ScIn2AlN4 (R3m) by DFT (LDA) (remark: doubtful) → reciprocal of the direction-averaged inverse hole effective mass 0.714 mₑ
CaMgSe2 (Cmcm) by DFT (r2SCAN) → ΔHf -1.81 eV atom⁻¹